Formula, Space group, Case, Theory, Remark, Result
Cr5Al, P4/mmm, "(110) surface, 6.1 Å film", PBEsol, doubtful, density of states within about 0.2 eV of the Fermi level 1.128 states/eV per atom; spin polarisation near the Fermi level 11.08 %; largest spin moment on one atom 1.771 μB
Ga7P2As4Sb, Cm, -, HSE06, -, computed widest gap near the Fermi level 0.425 eV; computed gap between filled and empty levels 0.425 eV
YScRhPt, P4mm, "(110) face, 7.0 Å film", HSE06, doubtful: it includes the strain energy of another functional's geometry, surface energy 1.3 J/m²
SrIrO3, P6_3mc, -, r2SCAN, -, density 7.768 g/cm³; mean distance to the nearest neighbour 2.131 Å; lattice constant a 5.588 Å; lattice constant c 5.183 Å; mean distance from Sr to its 9 nearest neighbours 2.766 Å
CsRbBr2F2, I4mm, -, HSEsol+SOC, -, electron effective mass 1.17 electron masses
NbW2C3, P-6m2, "N_{C} (next to 6 W), 1 in 12", optB88-vdW, doubtful: it includes the strain energy of another functional's geometry, substitution energy -1.7 eV
CoPd2Al3, P4/mmm, "Fe substituting for Co, 1 in 4", HSE06, doubtful: the cell isn't fully relaxed, substitution energy 1.1 eV
VIr8, -, "(110) surface slab, about 11 Å thick ({100} on the underlying cubic axes), with Rh for the outermost Ir", SOGGA, -, density of states within about 0.2 eV of the Fermi level 1.164 states/eV per atom